Calculated properties

substitutional La on the Ni site in amorphous Ni$_{60}$Nb$_{40}$, mean over sites by r²SCAN (remark: not checked against measurements; a learned potential made the glass; only 2 sites gave a value) → substitutional formation energy referenced to bulk La and bulk Ni 2.72 eV
S in place of one N atom 2.1 Å below the TiN(100) surface by rev-vdW-DF2 (remark: this method missed its lab check on pure metals) → substitution energy (S taken from gaseous H2S minus H2, N returned to gaseous NH3 minus 3/2 H2) 2.80 eV, segregation energy relative to the equivalent site 4.3 Å below the surface (negative if this site is favored) 0.22 eV
Mg-substituted NiAl(100) (Al-terminated, one Al → Mg, site depth 2.9 Å) by BEEF-vdW on rescaled rev-vdW-DF2 geometries (remark: the same calculation in rev-vdW-DF2 missed its lab check on pure metals; the clean slab may be magnetic) → substitution energy E$_{sub}$ (Mg on the Al site, elemental solid reference states) 0.70 eV
single Mg_Si defect in the first atomic layer of TiSi(210) (Si/Ti termination), axes b < c < a by RPBE on rescaled rev-vdW-DF2 geometries (remark: the same calculation in rev-vdW-DF2 missed its lab check on pure metals) → substitution energy E$_{sub}$ (Mg on the Si site, elemental solid reference states) 2.06 eV, segregation energy relative to the equivalent site 5.0 Å below the surface (negative if this site is favored) -0.55 eV
rhodium replacing one host atom in the outermost plane of the tungsten (110) surface by rev-vdW-DF2 (remark: this method missed its lab check on pure metals) → substitution energy E$_{sub}$ (Rh on the W site, elemental solid reference states) -0.44 eV, segregation energy relative to the equivalent site 4.4 Å below the surface (negative if this site is favored) -1.27 eV
Ir in place of one Al atom 2.1 Å below the Al/Ru-terminated RuAl(110) surface by RPBE on rescaled rev-vdW-DF2 geometries (remark: the same calculation in rev-vdW-DF2 missed its lab check on pure metals) → substitution energy E$_{sub}$ (Ir on the Al site, elemental solid reference states) 1.93 eV, segregation energy relative to the equivalent site 4.2 Å below the surface (negative if this site is favored) -0.06 eV
H_Rh substitutional defect 0.5 Å beneath the Si-terminated MnP-type RhSi(011) surface, axes b < a < c, H sits at the side of the vacancy, whose formation is included by rev-vdW-DF2 (remark: this method missed its lab check on pure metals; metastable, as the impurity lies lower away from the site) → ΔE$_{sub}$ for H replacing Rh, gas-phase ½ H$_2$ and solid Rh references 1.87 eV, segregation energy relative to the equivalent site 3.3 Å below the surface (negative if this site is favored) -0.85 eV
Zn in place of one Ti atom 4.2 Å below the Si-terminated C49-TiSi2(021) surface, axes a < c < b by BEEF-vdW on rescaled rev-vdW-DF2 geometries (remark: the same calculation in rev-vdW-DF2 missed its lab check on pure metals; the real surface would probably be partly covered by its own adatoms) → substitution energy E$_{sub}$ (Zn on the Ti site, elemental solid reference states) 4.04 eV